{"compound": "C28H22Cl4O4", "space_group": "P-1, no. 2", "method": "r2SCAN+rVV10", "dNN(H–O) [Å]": 1.00, "dNN(C–H) [Å]": 1.08, "dNN(C–O) [Å]": 1.25, "shortest C–C bond length [Å]": 1.36, "dNN(C–Cl) [Å]": 1.73}
{"compound": "Mn-Cu-Au compound Mn2Cu5Au5", "space_group": "C2/m, no. 12", "method": "r2SCAN meta-GGA", "mean Bader basin volume V_Bader of Mn [Å3]": 10.9, "mean Bader basin volume V_Bader of Cu [Å3]": 11.9, "mean Bader basin volume V_Bader of Au [Å3]": 19.0}